{"formula": "InGa2NAs2", "sg": "P3m1", "xc": "PET-OMAD-S (machine-learned potential)", "second-order elastic constant C44 [GPa]": 27.72}